Calculated properties

amorphous oxide with a metal composition of In:Ga:Zn = 10:1:1, O atom (bonded to 2 In, 1 Ga and 1 Zn; to 3 In and 1 Ga without the defect; 2.74 Å from the defect) at interstitial H (charge -1; as H on metal; nearest metals In at 1.9 Å, In at 2.1 Å, Ga at 2.3 Å, Ga at 2.6 Å and In at 2.8 Å)
functional: r2SCAN meta-GGA
remark: not checked against measurements; a learned potential made the glass; usually not the lowest form at this charge; without the cell's charged background, about 0.2 eV higher per unit of positive charge; with the core hole its sign may differ
O 1s BE shift (initial state only) vs. mean O BE of the defect-free film: 0.33 eV
O 1s binding energy shift without final-state effects, relative to the same atom in the absence of the defect: 0.11 eV

amorphous Ga-Zn-O with Ga:Zn = 1:1, metal with a share of the trapped electrons at interstitial H (charge -1; with two electrons trapped on metals)
functional: HSE06 on r²SCAN geometries
remark: such values missed their lab check; a learned potential made the glass; some sites may ionize in a larger cell; most sites include a lasting rearrangement of the glass
⁷¹Ga nuclear quadrupole coupling constant C_Q (mean absolute value, 38 sites with Ga in that position): 27.3 MHz
smallest magnitude of the ⁷¹Ga quadrupole coupling constant C_Q over 38 sites where the metal is Ga: 10.6 MHz
absolute ⁷¹Ga C_Q (highest of 38 sites where that metal is Ga): 43.9 MHz
1σ spread of the ⁷¹Ga NQCC (C_Q, absolute value) across 38 Ga-occupied sites: 7.2 MHz

tetragonal Mo₂N (dimolybdenum nitride) (space group I4₁/amd), unsupported (100) film with a thickness of 0.21 nm, made, conduction along [010] at 300 K, thickness of 1 atomic plane
functional: PBEsol on rescaled r²SCAN geometries
remark: not checked against measurements
G_ball/W: 4.40 G₀/nm
conductance per unit cross-section in the ballistic limit: 1.61 ×10¹⁵ S/m²
bulk-normalized ballistic conductance per area: 1.69
σ/σ_bulk in the constant relaxation time approximation with τ = τ_bulk: 2.13
percentage of ballistic conductance from the spin channel that dominates transport: 50 %

amorphous Ga-Zn-O with Ga:Zn = 2:1, O atom (neighbours Ga at 1.86 Å (which has 4 O), Ga at 1.90 Å (4 O), Zn at 2.08 Å (4 O), Zn at 2.11 Å (4 O)), no defects, quench #2, broadening = 1 eV, energy calibrated to expt. ZnO peak
functional: r²SCAN with half a core hole
remark: such values missed their lab check; a learned potential made the glass
O K-edge onset energy (σ = 0.25 Mb): 532.95 eV
O K-edge XAS centroid (528–548 eV): 539.29 eV
photon energy of the 1st of 3 absorption maxima at the oxygen K edge: 534.7 eV
O K-edge NEXAFS peak energy (2nd peak out of 3): 536.9 eV
O K-edge XANES peak position (peak 3 of 3): 539.2 eV

a-InGaZnO₄ (cooling rate 3 K/ps), Ga atom (bonded to 4 O; 1.83 Å from the defect) at an O vacancy with one H 4.4 Å away (charge +1; as H on metal; the missing O was bonded to 2 Ga and 1 Zn; the metals nearest to the vacant site are Ga at 1.8 Å, Ga at 2.0 Å, Zn at 2.7 Å, Zn at 2.9 Å and Zn at 3.2 Å)
functional: HSE06 on r²SCAN geometries
remark: such values missed their lab check; a learned potential made the glass
C_Q(⁷¹Ga): 27.6 MHz

amorphous In-Ga-O with In:Ga = 1:5, Ga atom (bonded to 4 O at 1.79 to 1.91 Å) (the lower in coupling of 2 such), pristine structure from quench run 4
functional: LAK on r²SCAN geometries
remark: such values missed their lab check; a learned potential made the glass
C_Q(⁷¹Ga): 20.4 MHz

2H-WS2 (P63/mmc) with Sb on 1% of the S sites (3.7×10²⁰ cm⁻³), bulk layered crystal, periodic array of neutral dopants, at the undoped r2SCAN+rVV10 lattice, no spin-orbit coupling
functional: r²SCAN on r²SCAN+rVV10 geometries
remark: not checked against measurements
E_V − E_F: 0.248 eV
Fermi level position below the conduction band minimum: 1.360 eV

gas-phase dissociative electron attachment e⁻ + VH(vinyl)3 → VH(vinyl)2⁻ (rearranged) + C2H3
functional: r²SCAN-D4//ωB97X-D3(BJ)
remark: not checked against measurements
thermodynamic energy threshold E_thr at 0 K: 1.30 eV